Simulation summary

WC gives TaTiO4 (I41md, no. 109) an electronic DOS in a window of about ±0.4 eV centered on the Fermi energy of 0.454 states/eV per atom, a near-EF spin polarization of 63.52 % and a largest atomic spin magnetic moment of 0.643 μ_B. r2SCAN meta-GGA predicts that ordered MoTa0.5Nb0.5C2 (Pmm2, no. 25) has a computed energy gap of 0.00 eV.